Simulation summary

ordered Mg0.75Zn0.25Se (space group I-42m) was studied in r2SCAN, where its lowest optical phonon at the zone centre (negative if imaginary) equals 80.91 cm⁻¹. ordered ZnSe0.25Te0.75 (space group Pmm2) was studied in PET-MAD-S 1.6+D3(BJ) (machine-learned potential), where its lowest optical phonon at the zone centre (negative if imaginary) equals 51.49 cm⁻¹, its mean lattice thermal conductivity at 300 K equals 15.34 W/(m K) and its mean lattice thermal conductivity at 300 K with a single isotope of each element equals 15.91 W/(m K). In2Ga2NAs3 (space group Cm) was studied in PET-OMAD-S (machine-learned potential), where its lowest optical phonon at the zone centre (negative if imaginary) equals 40.34 cm⁻¹. Within MACE-MPA-0 (machine-learned potential), YCuMnGe2 (space group I-4m2) (uniaxial strain ε = -1.5% along [110]) is found to have a lowest optical phonon at the zone centre (negative if imaginary) of 96.98 cm⁻¹. Within PBEsol, Co5Al4Ge (space group P4/mmm) (uniaxial strain ε = +0.5% along [001]) is found to have a lowest optical phonon at the zone centre (negative if imaginary) of 90.45 cm⁻¹. Fe2GaC (space group C2/m) was studied in PET-OMat-S (machine-learned potential) (remark: not the ground state), where its lowest optical phonon at the zone centre (negative if imaginary) equals 99.69 cm⁻¹. B2Al4AsSb5 (space group P3m1) was studied in r2SCAN, where its lowest optical phonon at the zone centre (negative if imaginary) equals 35.71 cm⁻¹. Within LDA, Zn3SnO (space group Pm-3m) is found to have a lowest optical phonon at the zone centre (negative if imaginary) of -140.1 cm⁻¹. AgAuIn2 (space group P4/mmm) (at a pressure of 10 GPa) was studied in MACE-MPA-0 (machine-learned potential), where its lowest optical phonon at the zone centre (negative if imaginary) equals 65.93 cm⁻¹. W5Ti3 (space group Pm) was studied in MACE-MPA-0 (machine-learned potential), where its lowest optical phonon at the zone centre (negative if imaginary) equals 77.92 cm⁻¹. Within LDA, Al4NPAs2 (space group P-42m) is found to have a lowest optical phonon at the zone centre (negative if imaginary) of 106.8 cm⁻¹. Within PBEsol, Al6PAs5 (space group C222) is found to have a lowest optical phonon at the zone centre (negative if imaginary) of 88.64 cm⁻¹, a mean electronic relative permittivity of 9.301, a mean lattice thermal conductivity at 300 K of 41.45 W/(m K), a mean lattice thermal conductivity at 300 K with a single isotope of each element of 41.45 W/(m K) and a long-wavelength refractive index (mean over directions) of 3.050. Within HSE06, beta-NiAl (uniaxial strain ε = +2% along [110]) is found to have a lowest optical phonon at the zone centre (negative if imaginary) of 280.1 cm⁻¹. Within LDA, Ge3C (space group R3m) is found to have a lowest optical phonon at the zone centre (negative if imaginary) of 78.66 cm⁻¹. Within r2SCAN, Al5N2P2Sb (space group R3m) (at the lattice parameters of Ga5N2P2Sb) is found to have a lowest optical phonon at the zone centre (negative if imaginary) of 53.96 cm⁻¹. Within r2SCAN, ordered Mg0.5Cd1.5GeO4 (space group R-3m) is found to have a lowest optical phonon at the zone centre (negative if imaginary) of 63.07 cm⁻¹, a mean lattice thermal conductivity at 300 K of 7.694 W/(m K), a lattice thermal conductivity across the c axis at 300 K of 6.906 W/(m K), a lattice thermal conductivity along the c axis at 300 K of 9.271 W/(m K) and a mean lattice thermal conductivity at 300 K with a single isotope of each element of 7.839 W/(m K). Pd2AgZn (space group Fm-3m) (at a pressure of 4 GPa) was studied in HISS, where its lowest optical phonon at the zone centre (negative if imaginary) equals 153.0 cm⁻¹. Within PBEsol, NiCd2Zn3O6 (space group R3) is found to have a lowest optical phonon at the zone centre (negative if imaginary) of 63.29 cm⁻¹. Mg3Cd3Se2Te4 (space group P3m1) (+1% biaxial strain in the (0001) plane) was studied in PBEsol, where its lowest optical phonon at the zone centre (negative if imaginary) equals 20.48 cm⁻¹. Within PET-MAD-S 1.6 (machine-learned potential), La3Y3Bi3Te2Se (space group Cm) (at a pressure of 3 GPa) is found to have a lowest optical phonon at the zone centre (negative if imaginary) of 40.35 cm⁻¹. Within HSE12s, Mn2CoZn (space group P4mm) (remark: doubtful) is found to have a lowest optical phonon at the zone centre (negative if imaginary) of 138.7 cm⁻¹. TiTa3Si2 (space group Fmm2) was studied in HSE06, where its lowest optical phonon at the zone centre (negative if imaginary) equals 115.1 cm⁻¹. Within SevenNet-l3i5 (machine-learned potential), BaCaCdO3 (space group Cmcm) is found to have a lowest optical phonon at the zone centre (negative if imaginary) of -36.97 cm⁻¹. InAl3Sb4 (space group Pmm2) (+1.6% uniaxial strain along [100]) was studied in PBEsol, where its lowest optical phonon at the zone centre (negative if imaginary) equals 44.34 cm⁻¹. Au2AgCoIn2 (space group P-4m2) was studied in PET-OMat-S (machine-learned potential) (remark: not the ground state), where its lowest optical phonon at the zone centre (negative if imaginary) equals 47.11 cm⁻¹. ScSb3STe5 (space group Pm) was studied in r²SCAN+D3(BJ), where its lowest optical phonon at the zone centre (negative if imaginary) equals 36.09 cm⁻¹. Hf2PtS6 (space group P-3m1) was studied in rVV10, where its lowest optical phonon at the zone centre (negative if imaginary) equals 21.86 cm⁻¹. Within PBEsol, SiO2 (space group I-42d) (+3% axial strain along [110] at fixed cross-section) is found to have a lowest optical phonon at the zone centre (negative if imaginary) of 110.6 cm⁻¹, a mean electronic relative permittivity of 2.205 and a long-wavelength refractive index (mean over directions) of 1.485. Experimentally, unstrained SiO2 (amorphous) has an electronic permittivity of 2.25. Experimentally, unstrained SiO2 (quartz) has a refractive index of 1.544 (at 589 nm, uniaxial crystal). Within PBEsol, ordered Cs0.5Rb0.5H2N (space group Pm) (-1.5% (001) biaxial strain) is found to have a lowest optical phonon at the zone centre (negative if imaginary) of 44.33 cm⁻¹, a mean electronic relative permittivity of 2.990 and a long-wavelength refractive index (mean over directions) of 1.729. Rh3CuAl4 (space group P4/mmm) was studied in MACE-MPA-0 (machine-learned potential), where its lowest optical phonon at the zone centre (negative if imaginary) equals 83.76 cm⁻¹. ordered Mg0.5Hg0.5S (space group P3m1) (uniaxial strain ε = +1.5% along [1-100]) was studied in PBEsol, where its lowest optical phonon at the zone centre (negative if imaginary) equals 23.22 cm⁻¹. Within PET-OMAD-S (machine-learned potential), BaLaCu2Ge2 (space group P4mm) is found to have a lowest optical phonon at the zone centre (negative if imaginary) of 60.52 cm⁻¹.